With r2SCAN, we obtain for the Rh_Cu-H_i pair in Cu (Fm-3m, #225) (108-site supercell, pair separation 1.67 Å, 3 common host neighbors, H coordinated by 3 Cu) a shortest hydrogen-copper distance of 1.66 Å.